Calculated properties

| compound | space group | functional | result |
|---|---|---|---|
| AlF₅Tl₂ | Cmcm | r²SCAN shifted to the HSE06 gap | direct absorption edge (α = 1 μm⁻¹) 5.09 eV; computed E_onset − Eg 0.18 eV; direct absorption edge (α = 10 μm⁻¹) 5.48 eV; direct absorption coefficient at 589 nm 0.00 per μm; maximum theoretical PV efficiency for a 0.5-micrometer-thick absorber (direct absorption only) 0.0 % |
| IrLa₄Zn | F4̄3m | DFT (r2SCAN) | La 5d orbital occupancy per atom 2.3; DOS-weighted average of E − EF over occupied La 5d states -1.58 eV; La 4f orbital occupancy per atom 0.2; DOS-weighted average of E − EF over occupied La 4f states -1.60 eV; Ir 5d orbital occupancy per atom 7.9; DOS-weighted average of E − EF over occupied Ir 5d states -2.84 eV |
| Pt₂SbTe₃ | P3̄m1 | r²SCAN+rVV10 | ratio of absorption cross-section to particle volume for a small sphere suspended in water at wavelengths of 400 to 700 nm 14 μm²/μm³; ratio of absorption cross-section to particle volume for a small sphere suspended in water at wavelengths of 700 to 1350 nm 4.1 μm²/μm³ |
| Cu₂Pd₃Zr₂ | C2/m | DFT (r2SCAN) | ħω_p 3.23 eV; rms band velocity at the Fermi level 3.81 ×10⁵ m/s; λ × ρ0 20.3 ×10⁻¹⁶ Ω m²; smallest principal plasma frequency 2.67 eV; max. plasma freq. 3.61 eV; ρλ along the most favorable axis 16.7 ×10⁻¹⁶ Ω m² |
| Al₂Ga₆Mg | C2/c | DFT (r2SCAN) | Ga 4s contribution to N(EF) in states per eV per Ga atom 0.069; Ga 4p contribution to N(EF) in states per eV per Ga atom 0.24; Al 3p contribution to N(EF) in states per eV per Al atom 0.16 |
| Ag₂CeSe₄Tl₂ | C2/m | DFT (r2SCAN) | Eg (r2SCAN, no SOC) 0.56 eV |
| AgCl₄Na | P2₁/c | r²SCAN+rVV10 | CB effective mass mn* within the layers 2.0 m0; DOS effective mass md* of the conduction band 1.8 m0; effective conduction band density of states (300 K) 6.2e+19 cm^-3; energy separation between the two lowest conduction bands 0.34 eV; hole mass 3.1 m0; hole effective mass parallel to the layers 3.5 m0 |
| Al₈Rh₂Si | C2/m | DFT (r2SCAN) | ε1 at 633 nm 9.4; imaginary permittivity ε″ at 633 nm 35 |